Calculated properties

A15 Mo3Pt in Pm-3n, neutral Pt-on-Mo antisite, 32-atom cell, Pt-rich / SCAN (remark: doubtful: it includes the strain energy of another functional's geometry) / formation energy: -0.47 eV
alpha-GaF3, Cd_Ga center, on 1 of 8 sublattice sites / mBJ / computed widest band gap in the vicinity of the Fermi level: 7.661 eV / computed electronic gap between occupied and empty levels: 0.000 eV [lab value: undoped GaF3 (R-3c): band gap 9.8 eV]
L12 TiRh3 / DFT-PBE / N(E) within ~0.4 eV of EF: 0.844 states/eV per atom
YScAlInN4 in Pmm2, No. 25 / DFT-PBEsol / theoretical density: 5.911 g cm⁻³ / ⟨dNN⟩: 2.182 Å / a-axis lattice constant: 3.181 Å / cell parameter along the b axis: 4.623 Å / unit-cell parameter c: 6.336 Å / avg. distance from In to its 6 NNs: 2.304 Å